r²SCAN run on Rb2PbRh3F12 (R-3m) finished: heat of formation = -2.17 eV/atom
r²SCAN+rVV10 shifted to the HSE06 gap run on trigonal lithium hafnium chloride (No. 163) finished: energy at which direct absorption first reaches 1 per micrometre = 5.58 eV, calculated excess of the optical onset over the energy gap = 0.15 eV, energy at which direct absorption first reaches 10 per micrometre = 5.73 eV, coefficient of direct absorption for 589 nm light = 0.00 per μm, photovoltaic efficiency limit of a 0.5 μm film from direct optical transitions = 0.0 %
r²SCAN run on rhombohedral RaAl₂Sb₂O₇ (No. 155) finished: electron occupation of the 3p subshell per aluminum atom = 0.7, centroid of the occupied Al 3p PDOS (E_VBM = 0) = -3.35 eV, electron occupation of the 5s subshell per antimony atom = 1.4, centroid of the occupied Sb 5s PDOS (E_VBM = 0) = -5.65 eV, electron occupation of the 5p subshell per antimony atom = 1.6, centroid of the occupied Sb 5p PDOS (E_VBM = 0) = -3.00 eV
r²SCAN run on rhombohedral LaScCu₂ (No. 166) finished: Drude plasma energy ħΩ_p = 2.56 eV, rms band velocity at the Fermi level = 3.05 ×10⁵ m/s, ρ·λ = 24.9 ×10⁻¹⁶ Ω m², ħω_p,min = 2.54 eV, maximum plasma energy ħω_p = 2.59 eV, ρλ along the most favorable axis = 22.2 ×10⁻¹⁶ Ω m²
r²SCAN+U run on FrMn2O4 (P-1) finished: average volume per atom = 16.0 Å³/atom
r²SCAN run on orthorhombic Mg₅Pt₆Ag (No. 71) finished: electronic DOS at the Fermi energy = 0.26 per eV per atom
r²SCAN+rVV10 run on orthorhombic SmGaSb₂ (No. 20) finished: λ_dip (reflectance) = 600 nm, R at the reflectance dip = 49 %
r²SCAN run on Bi6Ti3WO18 (P1) finished: electron occupation of the 6s subshell per bismuth atom = 1.8, centroid of the occupied Bi 6s PDOS (E_VBM = 0) = -8.00 eV, electron occupation of the 6p subshell per bismuth atom = 1.3, centroid of the occupied Bi 6p PDOS (E_VBM = 0) = -3.52 eV, electron occupation of the 3d subshell per titanium atom = 2.0, centroid of the occupied Ti 3d PDOS (E_VBM = 0) = -3.07 eV